DFT results

Within r2SCAN+rVV10, Bi substituting for Pb in PtPb2 (I4/mcm) (1 in 16) is found to have a density of states within about 0.4 eV of the Fermi level of 0.451 states/eV per atom. A cobalt-on-nickel substitution in B20 NiSi (12.5% Co doping) was studied in DFT-PBEsol, where its density of states within about 0.4 eV of the Fermi level equals 0.338 states/eV per atom.